| compound | case | functional | remark | result |
|---|---|---|---|---|
| rutile SnO2 | nitrogen dopant on an oxygen site adjacent to a zinc dopant on a tin site, charge -2, spin 1/2, about C2v symmetry, nucleus: O with 3 Sn at 2.02 to 2.10 Å, 2.7 Å from the atom with the most spin | hybrid DFT (HSE06) | - | ¹⁷O A-tensor eigenvalue of smallest magnitude 6.04 MHz; ¹⁷O principal hyperfine coupling constant (middle by magnitude) 9.08 MHz; oxygen-17 hyperfine interaction tensor eigenvalue farthest from zero 10.1 MHz; core spin-polarisation contribution to A_iso(¹⁷O) 0.12 MHz |
| a Si vacancy near the interface of SiO2 on 4H-SiC(11-20) | 5.3 Å into the 4H-SiC from interface 1, at a site bonded to 4 C | TASK | one site in one model; the same calculation in HSE06 missed its lab check | effective electron correlation energy, U_eff, of the defect in charge state -2 0.48 eV; effective electron correlation energy, U_eff, of the defect in charge state -3 0.55 eV |
| amorphous indium gallium zinc oxide with an atomic ratio of In:Ga:Zn = 5:1:6 | O atom (neighbours Ga at 1.92 Å (which has 5 O), Zn at 1.96 Å (4 O), In at 2.09 Å (4 O); 2.94 Å from the defect) at an O vacancy with one H 3.5 Å away (charge 0; as H on metal; the missing O was bonded to 3 In; the metals nearest to the vacant site are In at 2.0 Å, In at 2.3 Å, In at 2.5 Å, In at 2.8 Å and Zn at 3.4 Å) | LAK on r²SCAN geometries | not checked against measurements; a learned potential made the glass; it may ionize in a larger cell; this form is never the stable one in HSE06 | A_iso(¹⁷O) -33.0 MHz; ¹⁷O hyperfine tensor eigenvalue closest to zero -24.2 MHz; principal ¹⁷O hyperfine coupling constant of intermediate magnitude -24.4 MHz; oxygen-17 principal hyperfine parameter A of largest magnitude -50.5 MHz |
| Ni monomer on Ta(100) | - | r²SCAN+rVV10 | - | energy change on exchange with a surface atom 1.422 eV |